Computed values

compound  space group  system  method  remark  result
Nb2WMo4  Fmm2  (100) surface, 6.3 Å film  DFT (r2SCAN)  -  average nearest-neighbor distance 2.525 angstrom; film thickness t from the outermost nuclear positions 4.850 angstrom; min. internuclear distance 2.420 angstrom
RhTeBr  P3m1  -  r2SCAN+D3(BJ)  -  E_f -0.63 eV atom⁻¹
MgMn2Rh3  P4/mmm  neutral Rh on the Mn site (Rh_Mn), cell size N_atoms = 24  hybrid DFT (HSE06)  -  average DOS within approximately ±0.4 eV of the Fermi level 0.482 states/eV per atom; electron spin polarization in an energy window around EF 13.42 %; largest on-site spin moment 4.220 Bohr magnetons
TiHf2TaSe8  C2/m  -  r2SCAN+D3(BJ)  -  lattice parameter along the a axis 13.89 angstrom; unit-cell parameter b 3.626 angstrom; unit-cell parameter c 12.60 angstrom
Hf6AgSb2  -  (10-10) film, about 13 Å thick (on the ordered crystal's own axes), with Ti for the outermost Hf  DFT (PBEsol)  doubtful  work function 3.90 eV
BeHg2ZnSeTe3  Pm  -  PBEsol+D3(BJ)  doubtful: it includes the strain energy of another functional's geometry  ΔE_mix vs. Pmm2 Hg3ZnSeTe3 and Pmm2 Be3ZnSeTe3 7.789 meV/atom
SnAsSe3  P63mc  -  MS-PBEl  doubtful: it includes the strain energy of another functional's geometry  E_f -0.14 eV atom⁻¹
HfZrSe4I4  P1  -  vdW-DF  doubtful: it includes the strain energy of another functional's geometry  E_f -1.05 eV atom⁻¹
(010)-oriented Cr4Ni surface  Fmmm  7.7 Å thick film  DFT (PBEsol)  -  surface energy 3.28 J/m^2
GdNi2  Fd-3m  Y substitutional on Gd (Y_Gd), substituted fraction x = 1/8  PET-OMat-S (machine-learned potential)  -  energy of substitution -0.08 eV
Sc3MnS4  Pm-3m  -  DFT (r2SCAN)  -  volumetric mass density 3.742 g cm⁻³; average nearest-neighbor distance 2.603 angstrom; lattice parameter along the a axis 5.206 angstrom; average distance d_avg from Sc to the 6 nearest atoms 2.603 angstrom; average distance d_avg from Mn to the 6 nearest atoms 2.603 angstrom
YAgCu  I4mm  (110) surface, 7.5 Å film  DFT (r2SCAN)  -  average nearest-neighbor distance 2.793 angstrom; film thickness t from the outermost nuclear positions 5.306 angstrom; min. internuclear distance 2.743 angstrom